Simulation summary

At the r2SCAN+rVV10 level, layered hexagonal (held flat) AlN with Lu on 33.3% of the cation sites (clamped to the wurtzite phase's (0001) plane at -1% biaxial strain, one quasi-random Al32Lu16N48 cell) shows a volume per cation of 22.22 Å^3, a c/a ratio of 1.456 and a (σ<sub>xx</sub> + σ<sub>yy</sub>)/2 with z along the plane normal, tensile positive of -28.3 GPa.
At the rev-vdW-DF2 level, cyclo[CH(SiI2)CHCHCHCH] adsorbed on Ni/Si-terminated NiSi(010) (axes b < a < c) (remark: a bond is so stretched that an adsorbate may be little more than its pieces) shows a d(Si_ads–Ni_surf), shortest of 2.21 Å, a d(I_ads–Ni_surf), shortest of 2.63 Å, a d(C_ads–Si_surf), shortest of 1.93 Å, a d(C_ads–Ni_surf), shortest of 2.15 Å, an I–Si bond length in the adsorbate of 2.49 Å and a Si–C bond length in the adsorbate of 1.91 Å.
According to LAK, BaHg<sub>2</sub>Tl<sub>2</sub> in P4<sub>2</sub>/mnm, no. 136 (r2SCAN-optimized geometry) has an average Fermi velocity of 4.79 ×10⁵ m/s.
According to ωB97M-V//ωB97X-D3(BJ), gaseous HfOF2 (name: difluorooxohafnium) has an O 2p component of the MO emptied upon vertical ionization of 81 %, a Hf 5d component of the MO emptied upon vertical ionization of 11 %, a F 2p component of the MO emptied upon vertical ionization of 6 % and a root-mean-square (RMS) radius of the orbital from which the electron is removed in vertical ionization of 1.2 Å.
According to PBEsol on r2SCAN geometries, the shifted antiphase boundary on (110) in BeSe in F-43m (after sliding sideways from the ideal structure) (remark: not checked against measurements) has a fault energy per unit area of 650 mJ/m².
At the HSE06 on r2SCAN geometries level, a Zn atom (neighbours O at 1.89, 1.99 and 2.00 Å; H at 1.71 Å; nearest metal Zn at 2.72 Å; 1.71 Å from the defect) at an O vacancy holding one H (charge -1; as H on metal; the missing O was bonded to 1 In and 3 Zn; nearest metals Zn at 2.0 Å, Zn at 2.1 Å, Zn at 2.4 Å, In at 2.5 Å and Zn at 3.1 Å) in amorphous In-Zn-O with In:Zn = 1:3 (remark: such values missed their lab check; a learned potential made the glass; it may ionize in a larger cell; metals trap two of the electrons, and in HSE06 such forms are almost never as stable as charge +1; includes a lasting rearrangement of the glass) shows a ⁶⁷Zn quadrupole coupling constant (C_Q) of 17.2 MHz and a quadrupolar asymmetry parameter η<sub>Q</sub> of 0.73.
According to DD-RSH-CAM, N in an interstitial position (N<sub>i</sub>) in ordered Hf<sub>0.5</sub>Zr<sub>0.5</sub>O<sub>2</sub> in P2<sub>1</sub>, no. 4 (alloy with ordered site occupancies) (remark: a lower state may be missing; this method missed its lab check) has an E(−/3−) - E<sub>VBM</sub> of 4.02 eV and an E<sub>CBM</sub> - E(−/3−) of 2.72 eV.
According to r2SCAN, hafnium dioxide in P2<sub>1</sub>/c, no. 14 (baddeleyite form, lattice parameters a < b < c, monoclinic angle β = 100°, under (101)[010] shear stress only) has a true stress in shear at 16.5% strain of 12.8 GPa and a true stress in shear at 17.5% strain of 12.6 GPa.
According to r2SCAN, an O atom (bonded to 2 In and 2 Zn; 2.53 Å from the defect) at an O vacancy (charge 0; the missing O was bonded to 2 In and 2 Zn; nearest metals In at 1.6 Å, In at 1.9 Å, Zn at 2.4 Å, Zn at 3.1 Å and Ga at 3.6 Å) in amorphous InGaZnO<sub>4</sub> with a low mass density of 5.53 g cm⁻³ (remark: such values missed their lab check; a learned potential made the glass) has an electric quadrupole coupling constant C_Q of the O-17 nucleus of -1.47 MHz and a quadrupolar asymmetry parameter η<sub>Q</sub> of 0.79.
According to PW6B95-D3(BJ)//ωB97X-D3(BJ), the addition channel of the gas-phase CrO<sub>2</sub>Cl<sub>2</sub> + NH<sub>3</sub> reaction leading to CrO(NH<sub>2</sub>)(OH)Cl<sub>2</sub> (remark: not checked against measurements) has an enthalpy barrier at 298 K with respect to the free reactants on the singlet potential energy surface of 137.0 kJ/mol.
According to r2SCAN, cleavage fracture on a (111) plane decorated with Os_Al substitutional defects in aluminum in Fm-3m, no. 225 (Os coverage 3.63 atoms nm⁻² or 1 per 4 primitive 1×1 cells, no net cell charge, cleavage through a 2.30 Å interlayer gap) (remark: not checked against measurements) has an energy per unit cross-sectional area to cleave into two relaxed surfaces of 2.17 J m⁻².
At the PBEsol ΔSCF on r2SCAN+rVV10 geometries level, an O atom (in Cl3HMoO; bonded to H and Mo; accepting an H bond from O, donating an H bond to O) of the adsorbed product of the step O-MoCl4* + H2O → O-MoCl3(OH)* + HCl (earlier: MoCl5 binds at O-H and loses Cl as HCl) on α-cristobalite SiO<sub>2</sub>(101) with 4.9 Q³ silanols/nm² (adsorption density 0.61 nm⁻²) (remark: its lab check passed, but had no case like this; the product may have lower forms) shows an O 1s core-level binding energy (CLBE, from the surface's pre-adsorption vacuum level, aligned to one measured peak) of 537.78 eV and an O 1s BE shift from the substrate signal of -0.17 eV.